Relaxed structures from a DFT study of an As vacancy near the interface of HfO2 on GaAs(110)

They can include metastable forms and reference structures, such as a clean host or a free molecule. Learned potentials proposed many of the starting structures, and made any amorphous part.

A periodic cell (As47Ga48H4Hf39O78, charge -1), relaxed in r2SCAN:
216
Lattice="11.3358 0 0 0 12.0234 0 -0.0142 0.5917 27.5038" pbc="T T T"
Ga 8.214 2.259 0.111
As 1.255 0.086 0.31
As 6.892 4.357 0.298
Ga 2.838 2.032 0.441
As 1.326 4.024 0.437
Ga 8.695 10.355 0.488
Ga 8.507 6.14 0.649
Ga 2.669 10.135 0.589
As 1.292 8.062 0.719
As 7.34 8.294 0.672
Ga 2.63 6.013 0.808
Ga 5.848 0.147 2.185
As 9.817 2.148 2.205
Ga 0.014 0.192 2.411
As 4.3 2.078 2.422
Ga 5.661 4.138 2.448
As 4.311 10.196 2.395
Ga 11.319 4.05 2.484
As 4.311 6.169 2.529
Ga 5.711 8.191 2.541
As 9.952 6.096 2.585
As 9.965 10.205 2.558
Ga 11.258 8.155 2.711
As 7.107 0.109 4.31
Ga 8.525 2.118 4.33
As 1.415 0.16 4.438
As 1.463 4.098 4.448
Ga 2.849 10.179 4.434
Ga 2.908 2.103 4.457
As 7.068 4.092 4.47
Ga 2.852 6.134 4.532
As 7.119 8.121 4.536
Ga 8.504 10.156 4.515
Ga 8.5 6.066 4.561
As 1.436 8.144 4.592
Ga 5.714 12.142 6.312
As 9.91 2.132 6.388
As 4.241 10.157 6.444
Ga 0.007 0.14 6.476
As 4.286 2.087 6.457
Ga 0.123 4.043 6.522
Ga 5.681 4.093 6.531
As 4.265 6.115 6.532
Ga 5.647 8.147 6.502
As 9.925 10.143 6.514
As 9.924 6.031 6.565
Ga 11.284 8.092 6.57
As 7.069 12.145 8.339
Ga 8.435 2.169 8.388
As 1.647 3.926 8.505
Ga 8.387 6.048 8.539
As 1.396 8.063 8.525
As 7.079 8.148 8.491
Ga 2.765 10.088 8.451
Ga 8.504 10.156 8.525
As 1.42 12.129 8.491
Ga 2.839 6.07 8.56
Ga 3.25 1.777 8.69
As 6.876 4.053 8.669
Ga 5.229 0.381 9.988
As 9.942 2.199 10.346
Ga 0.084 4.168 10.364
As 4.164 10.198 10.438
As 9.91 6.139 10.46
Ga -0.006 8.141 10.542
Ga 5.636 8.224 10.472
As 9.972 10.196 10.52
Ga 0.043 12.234 10.543
As 4.232 6.203 10.578
Ga 5.156 3.897 10.848
As 7.028 12.271 11.986
Ga 8.4 2.257 12.234
Ga 3.247 2.474 12.38
As 1.494 4.251 12.353
Ga 8.353 6.234 12.357
Ga 8.462 10.247 12.444
As 1.537 0.426 12.528
As 6.997 4.217 12.473
As 7.008 8.273 12.475
Ga 2.715 10.308 12.452
As 1.414 8.214 12.572
Ga 2.903 6.248 12.657
Ga 5.652 12.169 13.902
As 9.975 2.338 14.166
Ga 11.284 4.496 14.163
As 9.653 6.274 14.407
Ga 11.129 8.251 14.392
As 4.12 10.286 14.394
Ga 5.609 8.298 14.522
Ga 11.234 12.309 14.528
As 4.323 2.145 14.582
Ga 5.709 4.204 14.557
As 9.812 10.309 14.631
As 4.268 6.226 14.773
H 8.994 2.31 15.322
O 1.094 5.021 15.482
O 6.512 11.727 15.548
H 6.553 8.538 15.747
O 7.041 4.178 15.987
O 0.397 8.053 16.294
O 0.118 0.781 16.481
Hf 4.374 11.971 16.577
Hf 8.347 5.652 16.73
Hf 1.574 6.285 16.8
O 8.673 7.949 17.207
O 9.113 3.866 17.293
Hf 10.256 9.116 17.309
Hf 7.24 11.653 17.342
O 5.873 1.236 17.438
O 6.545 6.351 17.435
O 3.101 1.231 17.464
O 2.739 10.795 17.466
Hf 10.413 2.36 17.604
Hf 6.941 2.903 17.618
O 3.244 7.537 17.638
O 8.544 1.352 17.683
O 2.904 4.957 17.697
O 5.382 10.558 17.738
O 8.981 10.698 17.804
O 5.109 3.821 17.859
Hf 4.647 5.992 17.994
Hf 1.309 12.237 18.038
O 0.284 5.605 18.085
O 1.097 2.511 18.2
Hf 3.225 3.064 18.371
Hf 3.717 9.347 18.459
O 8.736 5.999 18.74
O 0.078 10.467 18.658
Hf 7.442 7.616 18.919
O 10.638 7.995 19.05
O 10.82 0.977 19.11
O 5.295 7.81 19.231
O 7.25 11.83 19.468
Hf 10.56 5.988 19.649
Hf 9.326 11.741 19.58
O 7.174 3.261 19.655
O 10.436 3.508 19.679
O 2.163 9.119 19.857
O 7.715 9.316 19.892
O 1.942 0.706 19.976
O 4.361 2.171 20.039
O 2.274 3.781 20.049
O 4.923 5.269 19.98
O 4.221 10.409 20.203
Hf 0.732 2.447 20.421
Hf 0.172 9.21 20.362
Hf 6.294 10.521 20.638
O 7.265 6.856 20.823
Hf 8.797 3.426 20.923
O 8.937 1.285 20.963
Hf 5.541 3.488 20.961
O 0.682 6.412 21.056
O 10.135 10.649 21.077
Hf 3.502 0.615 21.229
O 9.416 5.32 21.232
Hf 5.274 6.84 21.246
O 3.298 7.097 21.447
Hf 2.282 5.191 21.557
O 5.434 12.131 21.618
O 10.059 8.07 21.673
Hf 3.131 9.193 21.73
O 5.297 8.864 21.877
O 0.171 1.306 22.072
O 0.906 3.721 22.11
O 7.23 4.361 22.118
O 4.114 4.293 22.245
O 1.147 8.948 22.228
O 7.549 10.887 22.335
O 2.899 1.884 22.58
Hf 8.183 6.284 22.578
O 3.068 11.083 22.562
O 5.942 2.337 22.705
Hf 9.204 9.598 22.731
Hf 9.677 0.908 22.851
O 9.337 3.01 22.85
Hf 0.213 7.27 23.059
O 5.876 6.526 23.173
O 7.748 8.293 23.336
O 1.795 5.91 23.384
Hf 6.269 12.291 23.408
O 9.999 6.076 23.618
Hf 0.952 2.433 23.735
O 10.043 11.157 23.793
Hf 5.805 8.663 23.913
O 3.536 8.844 23.942
O 7.925 1.156 24.041
Hf 4.232 3.053 23.958
Hf 7.609 3.2 24.001
O 10.261 8.618 24.179
O 5.552 10.617 24.304
O 4.594 0.967 24.487
O 7.817 5.344 24.483
O 10.724 1.458 24.606
Hf 3.422 11.388 24.558
O 1.728 12.448 24.663
O 2.431 3.226 24.832
O 4.016 5.052 24.789
O 0.189 4.236 24.886
O 5.931 3.542 25.013
Hf 5.827 5.692 25.202
O 0.887 7.285 25.167
Hf 2.039 5.261 25.291
O 0.967 9.882 25.333
Hf 9.822 5.1 25.377
Hf 11.312 11.68 25.398
O 5.687 7.631 25.563
Hf 2.558 8.545 25.673
O 8.82 3.385 25.781
Hf 10.734 8.58 26.087
O 3.427 10.317 26.315
O 3.116 6.772 26.425
O 9.743 6.788 26.573
O 10.013 10.432 26.596
H 3.873 2.604 26.783
H 6.416 8.841 26.988
As 7.044 0.684 27.48

A periodic cell (As47Ga48H4Hf39O78, charge -1), relaxed in r2SCAN:
216
Lattice="11.3358 0 0 0 12.0234 0 -0.0142 0.5917 27.5038" pbc="T T T"
Ga 8.216 2.281 0.112
As 1.244 0.113 0.301
As 6.898 4.384 0.276
Ga 2.83 2.055 0.414
As 1.317 4.051 0.421
Ga 8.693 10.385 0.486
Ga 8.495 6.179 0.623
Ga 2.659 10.161 0.578
As 1.29 8.088 0.716
As 7.329 8.335 0.651
Ga 2.627 6.035 0.8
Ga 5.844 0.2 2.205
As 9.813 2.19 2.195
Ga 0.015 0.24 2.408
As 4.294 2.135 2.385
Ga 5.663 4.189 2.413
As 4.302 10.256 2.379
Ga 11.303 4.105 2.457
As 4.314 6.219 2.507
Ga 5.694 8.254 2.513
As 9.943 6.16 2.554
As 9.956 10.263 2.56
Ga 11.254 8.213 2.702
Ga 8.514 2.178 4.313
As 1.424 0.232 4.43
As 7.071 0.189 4.358
Ga 2.915 2.182 4.412
As 1.456 4.175 4.402
As 7.076 4.168 4.415
Ga 2.857 10.254 4.42
Ga 2.862 6.201 4.509
Ga 8.466 6.172 4.504
As 7.09 8.214 4.509
Ga 8.488 10.237 4.515
As 1.456 8.22 4.567
As 9.918 2.207 6.348
Ga 5.665 0.202 6.385
As 4.279 2.219 6.407
Ga 0.008 4.208 6.389
As 4.24 10.226 6.445
Ga 0.017 0.217 6.471
Ga 5.758 4.188 6.505
As 4.278 6.183 6.504
As 9.9 6.199 6.479
Ga 5.655 8.211 6.503
As 9.937 10.225 6.502
Ga 0.001 8.193 6.553
Ga 8.46 2.296 8.346
As 7.13 0.201 8.355
Ga 2.92 2.28 8.433
As 1.431 4.243 8.368
As 1.431 0.263 8.496
Ga 8.419 6.077 8.463
As 1.428 8.204 8.537
As 7.091 8.197 8.49
Ga 2.805 10.246 8.461
Ga 8.53 10.182 8.518
As 6.912 4.159 8.633
Ga 2.898 6.205 8.559
As 9.925 2.229 10.344
Ga 0.05 4.197 10.37
Ga 5.75 12.137 10.362
Ga 0.014 0.233 10.54
Ga 4.123 2.071 10.522
As 4.341 6.105 10.534
As 9.873 6.156 10.459
Ga 0.008 8.118 10.543
Ga 5.626 8.17 10.469
As 4.19 10.232 10.477
As 9.988 10.19 10.522
As 6.763 4.148 12.236
As 7.295 12.189 12.229
Ga 8.402 2.369 12.254
As 1.531 4.17 12.332
Ga 8.258 6.074 12.344
As 7.012 8.205 12.47
Ga 8.56 10.086 12.518
Ga 2.713 10.21 12.505
Ga 3.01 6.136 12.609
As 1.443 8.102 12.558
As 1.371 12.264 12.643
Ga 2.976 2.145 12.702
Ga 5.667 12.102 13.944
Ga 11.307 4.467 14.138
As 9.987 2.319 14.185
As 9.626 6.202 14.372
Ga 11.151 8.143 14.399
As 4.145 10.231 14.417
Ga 5.774 4.168 14.469
Ga 5.624 8.229 14.52
Ga 11.12 12.219 14.615
As 4.381 2.075 14.678
As 9.804 10.175 14.682
As 4.285 6.159 14.766
H 8.991 2.373 15.325
O 1.106 5.004 15.459
O 6.502 11.667 15.6
H 6.563 8.481 15.746
O 7.046 4.136 15.976
O 0.392 7.988 16.304
O 0.089 0.72 16.512
Hf 4.378 11.935 16.619
Hf 8.343 5.609 16.727
Hf 1.578 6.242 16.804
O 8.669 7.908 17.21
O 9.102 3.83 17.31
Hf 10.251 9.068 17.317
O 6.544 6.31 17.436
Hf 7.24 11.611 17.385
O 3.095 1.183 17.5
O 5.875 1.193 17.484
O 2.738 10.75 17.48
Hf 10.407 2.329 17.624
Hf 6.938 2.87 17.619
O 3.242 7.494 17.636
O 8.547 1.315 17.696
O 2.907 4.913 17.693
O 5.389 10.514 17.791
O 8.992 10.663 17.818
O 5.112 3.785 17.872
Hf 4.648 5.951 17.993
O 0.283 5.551 18.081
Hf 1.305 12.193 18.061
O 1.094 2.473 18.202
Hf 3.224 3.028 18.38
Hf 3.714 9.3 18.475
O 8.734 5.962 18.742
O 0.082 10.428 18.672
Hf 7.436 7.578 18.92
O 10.824 0.948 19.133
O 10.636 7.951 19.054
O 5.288 7.773 19.232
O 7.264 11.806 19.498
Hf 10.56 5.944 19.644
Hf 9.335 11.71 19.596
O 7.173 3.232 19.659
O 10.434 3.478 19.683
O 2.161 9.072 19.864
O 7.699 9.284 19.886
O 1.935 0.673 19.993
O 4.354 2.145 20.048
O 4.919 5.242 19.981
O 2.269 3.757 20.051
O 4.203 10.379 20.22
Hf 0.731 2.421 20.43
Hf 0.171 9.165 20.368
Hf 6.283 10.488 20.638
O 7.261 6.827 20.823
Hf 8.793 3.404 20.928
O 8.94 1.263 20.974
Hf 5.54 3.464 20.96
O 0.679 6.4 21.05
O 10.139 10.614 21.084
Hf 3.498 0.593 21.241
O 9.42 5.295 21.236
Hf 5.27 6.81 21.252
O 3.297 7.075 21.454
Hf 2.277 5.174 21.555
O 5.43 12.108 21.617
O 10.05 8.046 21.683
Hf 3.13 9.171 21.741
O 5.298 8.838 21.877
O 0.17 1.29 22.085
O 0.899 3.707 22.11
O 7.227 4.342 22.119
O 4.114 4.282 22.245
O 1.145 8.93 22.235
O 7.541 10.859 22.34
O 2.897 1.871 22.585
Hf 8.187 6.269 22.578
O 3.062 11.064 22.576
O 5.939 2.32 22.706
Hf 9.203 9.583 22.737
Hf 9.674 0.899 22.862
O 9.334 2.997 22.857
Hf 0.209 7.255 23.063
O 5.879 6.511 23.176
O 7.75 8.273 23.339
O 1.788 5.897 23.38
Hf 6.267 12.275 23.405
O 10 6.062 23.622
Hf 0.945 2.429 23.743
O 10.038 11.148 23.799
Hf 5.809 8.654 23.912
O 3.54 8.819 23.942
O 7.919 1.142 24.048
Hf 4.23 3.047 23.959
Hf 7.605 3.188 24.005
O 10.262 8.609 24.182
O 5.545 10.606 24.307
O 4.597 0.962 24.491
O 7.819 5.331 24.48
O 10.717 1.455 24.615
Hf 3.417 11.394 24.562
O 1.725 12.454 24.671
O 2.428 3.227 24.827
O 4.014 5.049 24.79
O 0.185 4.229 24.889
O 5.928 3.536 25.013
Hf 5.827 5.688 25.197
O 0.89 7.284 25.167
Hf 2.039 5.261 25.289
O 0.967 9.886 25.327
Hf 9.821 5.096 25.382
Hf 11.308 11.681 25.402
O 5.695 7.626 25.563
Hf 2.558 8.546 25.669
O 8.821 3.378 25.783
Hf 10.736 8.585 26.087
O 3.425 10.323 26.314
O 3.119 6.779 26.423
O 9.739 6.799 26.562
O 10.012 10.439 26.601
H 3.864 2.619 26.756
H 6.408 8.911 26.963
As 7.036 0.717 27.5

A periodic cell (As47Ga48H4Hf39O78, charge +1), relaxed in r2SCAN:
216
Lattice="11.3358 0 0 0 12.0234 0 -0.0142 0.5917 27.5038" pbc="T T T"
Ga 8.208 2.272 0.102
As 1.264 0.11 0.305
As 6.902 4.376 0.288
Ga 2.841 2.051 0.434
As 1.34 4.043 0.44
Ga 8.699 10.377 0.484
Ga 8.508 6.164 0.629
Ga 2.668 10.153 0.575
As 1.3 8.082 0.722
As 7.347 8.32 0.652
Ga 2.638 6.033 0.801
Ga 5.858 0.186 2.198
As 9.825 2.182 2.191
Ga 0.026 0.235 2.397
As 4.319 2.126 2.412
Ga 5.673 4.188 2.415
As 4.323 10.243 2.373
Ga 11.315 4.092 2.454
As 4.333 6.219 2.507
Ga 5.718 8.247 2.506
As 9.963 6.146 2.562
As 9.973 10.256 2.558
Ga 11.265 8.206 2.698
As 7.099 0.176 4.348
Ga 8.53 2.166 4.295
As 1.448 0.213 4.424
Ga 2.916 2.169 4.415
As 1.481 4.17 4.406
As 7.099 4.16 4.42
Ga 2.884 10.24 4.401
Ga 2.87 6.205 4.486
Ga 8.494 6.165 4.506
As 7.125 8.206 4.504
Ga 8.519 10.232 4.509
As 1.471 8.219 4.564
As 9.957 2.193 6.325
Ga 0.033 0.2 6.438
Ga 5.726 0.155 6.372
As 4.337 2.18 6.431
Ga 0.041 4.189 6.381
Ga 5.719 4.21 6.445
As 4.264 10.217 6.433
As 4.289 6.199 6.489
As 9.947 6.193 6.483
Ga 0.031 8.208 6.548
Ga 5.687 8.217 6.476
As 9.946 10.219 6.517
Ga 2.729 2.188 8.21
Ga 8.53 2.193 8.311
As 7.102 0.204 8.389
As 1.466 4.236 8.409
As 7.091 4.162 8.461
Ga 2.911 6.222 8.523
Ga 8.502 6.188 8.48
As 1.471 8.206 8.531
As 7.096 8.216 8.481
Ga 2.884 10.223 8.474
Ga 8.528 10.212 8.53
As 1.427 12.203 8.522
Ga 5.592 0.573 10.316
As 9.94 2.207 10.34
Ga 5.553 3.803 10.404
Ga 0.033 4.173 10.374
As 4.314 6.088 10.517
As 9.94 6.178 10.459
Ga 0.067 8.15 10.54
Ga 5.641 8.249 10.456
As 10.006 10.175 10.513
As 4.259 10.37 10.474
Ga 0.001 12.245 10.559
As 7.234 12.229 12.161
Ga 8.493 2.282 12.297
As 1.53 4.2 12.32
Ga 8.352 6.202 12.332
As 6.991 4.164 12.4
As 7.014 8.237 12.452
Ga 8.541 10.144 12.467
Ga 2.772 10.213 12.47
Ga 3.018 6.162 12.633
As 1.471 8.121 12.566
As 1.313 12.185 12.677
Ga 2.644 2.155 13.002
Ga 5.677 12.043 13.922
As 10.021 2.347 14.222
Ga 11.314 4.511 14.155
As 9.645 6.236 14.389
Ga 11.164 8.192 14.408
As 4.137 10.219 14.425
Ga 5.717 4.213 14.514
Ga 5.654 8.252 14.517
As 4.407 2.076 14.562
As 9.74 10.174 14.669
Ga 11.053 12.209 14.675
As 4.297 6.198 14.755
H 8.972 2.45 15.305
O 1.171 5.076 15.405
O 6.484 11.69 15.591
H 6.608 8.485 15.728
O 7.022 4.134 15.944
O 0.383 8.024 16.3
O 0.064 0.714 16.523
Hf 4.369 11.926 16.633
Hf 8.324 5.633 16.746
Hf 1.551 6.261 16.831
O 8.655 7.892 17.212
O 9.05 3.832 17.317
Hf 10.233 9.068 17.34
O 3.073 1.206 17.444
O 6.52 6.303 17.43
Hf 7.238 11.627 17.384
O 5.849 1.205 17.464
O 2.736 10.76 17.489
Hf 6.917 2.881 17.62
O 3.22 7.494 17.63
O 8.523 1.324 17.681
Hf 10.38 2.348 17.666
O 2.875 4.924 17.708
O 5.082 3.792 17.84
O 5.375 10.519 17.777
O 8.982 10.669 17.811
O 0.203 5.532 18.025
Hf 4.628 5.947 18.017
Hf 1.29 12.195 18.065
O 1.074 2.471 18.202
Hf 3.2 3.027 18.385
Hf 3.701 9.296 18.488
O 0.069 10.424 18.677
O 8.706 5.963 18.753
Hf 7.408 7.581 18.937
O 10.805 0.94 19.141
O 10.631 7.942 19.052
O 5.268 7.768 19.23
O 7.247 11.802 19.486
Hf 10.542 5.934 19.643
Hf 9.32 11.699 19.614
O 7.152 3.229 19.656
O 10.414 3.468 19.675
O 2.153 9.072 19.866
O 7.697 9.29 19.878
O 1.933 0.682 19.983
O 4.339 2.147 20.035
O 4.915 5.235 19.977
O 2.245 3.754 20.053
O 4.202 10.374 20.222
Hf 0.717 2.413 20.447
Hf 0.164 9.156 20.378
Hf 6.277 10.486 20.651
O 7.242 6.832 20.832
Hf 8.771 3.399 20.936
O 8.927 1.256 20.979
Hf 5.525 3.454 20.968
O 0.668 6.393 21.035
O 10.133 10.605 21.091
Hf 3.49 0.592 21.245
O 9.406 5.29 21.23
Hf 5.252 6.791 21.275
O 3.283 7.07 21.451
Hf 2.258 5.168 21.56
O 5.425 12.113 21.613
O 10.043 8.041 21.687
Hf 3.124 9.167 21.748
O 5.292 8.826 21.878
O 0.161 1.282 22.093
O 0.882 3.7 22.118
O 7.214 4.343 22.118
O 4.108 4.292 22.241
O 1.139 8.922 22.238
O 7.534 10.856 22.341
O 2.891 1.875 22.582
Hf 8.178 6.267 22.583
O 3.055 11.064 22.576
O 5.928 2.321 22.71
Hf 9.196 9.578 22.747
Hf 9.663 0.897 22.873
O 9.319 2.995 22.859
Hf 0.2 7.251 23.07
O 5.869 6.506 23.191
O 7.743 8.268 23.343
O 1.773 5.891 23.383
Hf 6.256 12.276 23.409
O 9.992 6.053 23.619
Hf 0.939 2.423 23.756
O 10.031 11.144 23.807
Hf 5.804 8.653 23.918
O 3.535 8.812 23.938
Hf 4.221 3.049 23.962
Hf 7.592 3.187 24.012
O 7.907 1.141 24.055
O 10.255 8.6 24.19
O 5.534 10.606 24.304
O 4.588 0.964 24.494
O 7.809 5.329 24.485
O 10.707 1.453 24.623
Hf 3.41 11.395 24.565
O 1.716 12.453 24.672
O 2.424 3.218 24.842
O 4.004 5.05 24.785
O 0.18 4.226 24.904
O 5.916 3.536 25.022
Hf 5.815 5.689 25.203
O 0.888 7.279 25.173
Hf 2.032 5.257 25.293
O 0.965 9.879 25.333
Hf 9.812 5.092 25.381
Hf 11.303 11.675 25.402
O 5.687 7.629 25.571
Hf 2.56 8.541 25.666
O 8.812 3.374 25.788
Hf 10.739 8.578 26.092
O 3.424 10.316 26.314
O 3.119 6.773 26.427
O 9.745 6.785 26.574
O 10.016 10.434 26.611
H 3.894 2.626 26.796
H 6.423 8.88 26.968
As 7.04 0.705 27.5

A periodic cell (As47Ga48H4Hf39O78, charge +2, net moment 1 μB), relaxed in r2SCAN:
216
Lattice="11.3358 0 0 0 12.0234 0 -0.0142 0.5917 27.5038" pbc="T T T"
Ga 8.201 2.267 0.094
As 1.262 0.108 0.301
As 6.902 4.371 0.286
Ga 2.836 2.048 0.426
As 1.337 4.037 0.44
Ga 8.697 10.373 0.473
Ga 8.505 6.161 0.622
As 7.346 8.317 0.645
Ga 2.662 10.149 0.567
As 1.301 8.078 0.721
Ga 2.632 6.028 0.795
Ga 5.855 0.184 2.179
As 9.822 2.178 2.188
Ga 0.024 0.235 2.387
As 4.32 2.122 2.402
Ga 11.311 4.087 2.445
Ga 5.669 4.182 2.401
As 4.323 10.243 2.361
As 4.334 6.214 2.493
Ga 5.713 8.244 2.489
As 9.973 10.255 2.546
As 9.963 6.142 2.553
Ga 11.259 8.204 2.684
As 7.099 0.172 4.332
Ga 8.527 2.159 4.284
As 1.448 0.214 4.417
Ga 2.919 2.166 4.399
As 1.481 4.164 4.398
As 7.099 4.154 4.408
Ga 2.884 10.242 4.378
Ga 2.864 6.202 4.457
Ga 8.49 6.162 4.485
As 1.478 8.219 4.541
As 7.127 8.203 4.484
Ga 8.516 10.228 4.484
Ga 5.725 0.148 6.343
As 9.946 2.191 6.326
Ga 0.028 0.196 6.42
As 4.34 2.173 6.427
Ga 0.044 4.182 6.37
Ga 5.691 4.217 6.403
As 9.965 6.195 6.448
As 4.268 10.211 6.412
As 4.293 6.213 6.458
Ga 0.04 8.21 6.512
Ga 5.703 8.223 6.455
As 9.957 10.209 6.483
Ga 2.705 2.153 8.173
Ga 8.549 2.17 8.335
As 7.127 12.2 8.349
As 1.477 4.219 8.398
As 7.139 4.189 8.386
Ga 8.557 6.227 8.444
Ga 2.873 10.2 8.428
Ga 2.897 6.223 8.453
As 1.457 8.194 8.508
As 7.112 8.223 8.463
Ga 8.569 10.2 8.5
As 1.417 12.177 8.508
As 9.974 2.205 10.331
Ga 5.676 12.229 10.307
Ga 0.055 4.184 10.367
Ga 5.886 4.53 10.414
Ga 5.682 8.294 10.448
As 9.954 6.18 10.451
As 4.231 6.267 10.521
Ga 0.078 8.152 10.534
As 10.016 10.169 10.506
As 4.194 10.266 10.472
Ga 0.018 12.227 10.559
As 7.259 12.2 12.184
Ga 8.512 2.264 12.255
As 1.547 4.197 12.317
Ga 8.412 6.237 12.358
As 7.037 8.244 12.448
As 7.049 4.182 12.466
Ga 8.582 10.135 12.485
Ga 2.753 10.202 12.516
As 1.453 8.12 12.58
Ga 2.994 6.172 12.697
As 1.307 12.183 12.687
Ga 2.642 2.147 13.011
Ga 5.683 12.038 13.933
As 10.012 2.358 14.202
Ga -0.007 4.517 14.158
As 9.669 6.245 14.413
Ga 11.169 8.207 14.435
As 4.152 10.214 14.433
Ga 5.68 8.261 14.515
As 4.417 2.074 14.551
Ga 5.69 4.223 14.558
As 9.738 10.179 14.685
Ga 11.037 12.22 14.693
As 4.311 6.221 14.767
H 8.961 2.486 15.28
O 1.2 5.101 15.386
O 6.486 11.692 15.595
H 6.645 8.486 15.716
O 7.018 4.134 15.942
O 0.389 8.033 16.312
O 0.056 0.727 16.524
Hf 4.369 11.925 16.653
Hf 8.321 5.642 16.763
Hf 1.543 6.26 16.849
O 8.655 7.884 17.219
O 9.036 3.83 17.322
O 3.065 1.209 17.437
O 6.513 6.303 17.431
Hf 10.233 9.063 17.362
Hf 7.242 11.629 17.393
O 5.841 1.203 17.471
O 2.734 10.762 17.496
Hf 6.913 2.88 17.627
O 3.213 7.49 17.634
O 8.516 1.326 17.677
Hf 10.374 2.355 17.687
O 2.867 4.924 17.716
O 5.075 3.792 17.832
O 5.373 10.515 17.78
O 8.982 10.666 17.814
O 0.172 5.518 18.006
Hf 4.623 5.945 18.033
Hf 1.284 12.196 18.07
O 1.069 2.469 18.207
Hf 3.196 3.023 18.392
Hf 3.696 9.292 18.496
O 0.066 10.42 18.684
O 8.696 5.96 18.765
Hf 7.4 7.581 18.952
O 10.799 0.936 19.145
O 10.634 7.934 19.058
O 5.263 7.766 19.235
O 7.245 11.798 19.489
Hf 10.538 5.923 19.648
Hf 9.318 11.692 19.626
O 7.147 3.225 19.659
O 10.41 3.465 19.679
O 2.15 9.069 19.871
O 7.7 9.29 19.883
O 1.931 0.681 19.983
O 4.335 2.145 20.034
O 4.916 5.23 19.979
O 2.24 3.752 20.058
O 4.201 10.37 20.227
Hf 0.163 9.149 20.389
Hf 0.715 2.408 20.458
Hf 6.274 10.483 20.659
O 7.236 6.831 20.84
Hf 8.765 3.396 20.944
O 8.925 1.252 20.984
Hf 5.521 3.447 20.974
O 0.665 6.388 21.032
O 10.134 10.599 21.099
Hf 3.488 0.587 21.248
O 9.403 5.286 21.233
Hf 5.246 6.782 21.288
O 3.279 7.065 21.452
Hf 2.254 5.165 21.565
O 5.424 12.113 21.615
O 10.042 8.037 21.691
Hf 3.124 9.163 21.754
O 5.291 8.819 21.882
O 0.158 1.277 22.1
O 0.878 3.697 22.123
O 7.21 4.34 22.121
O 4.107 4.293 22.242
O 1.138 8.916 22.244
O 7.53 10.853 22.345
O 2.89 1.874 22.582
Hf 8.175 6.264 22.59
O 3.053 11.061 22.579
O 5.925 2.318 22.715
Hf 9.192 9.573 22.752
Hf 9.658 0.894 22.88
O 9.314 2.992 22.864
Hf 0.196 7.247 23.073
O 5.867 6.502 23.199
O 7.741 8.263 23.348
O 1.768 5.888 23.385
Hf 6.253 12.273 23.414
O 9.989 6.047 23.622
Hf 0.934 2.419 23.762
O 10.027 11.14 23.811
Hf 5.802 8.652 23.923
O 3.534 8.805 23.937
Hf 4.217 3.046 23.965
Hf 7.586 3.184 24.016
O 7.903 1.137 24.061
O 10.253 8.596 24.192
O 5.529 10.604 24.307
O 4.585 0.963 24.498
O 7.806 5.324 24.49
O 10.702 1.449 24.628
Hf 3.407 11.395 24.567
O 1.712 12.452 24.674
O 2.421 3.214 24.848
O 3.999 5.046 24.784
O 0.177 4.221 24.908
O 5.911 3.533 25.027
Hf 5.809 5.687 25.205
O 0.885 7.274 25.176
Hf 2.028 5.253 25.292
O 0.964 9.874 25.335
Hf 9.809 5.087 25.382
Hf 11.299 11.669 25.401
O 5.681 7.626 25.576
Hf 2.559 8.536 25.662
O 8.809 3.368 25.791
Hf 10.738 8.573 26.092
O 3.422 10.311 26.315
O 3.116 6.767 26.427
O 9.743 6.78 26.576
O 10.015 10.43 26.612
H 3.898 2.623 26.797
H 6.422 8.874 26.96
As 7.037 0.7 27.49
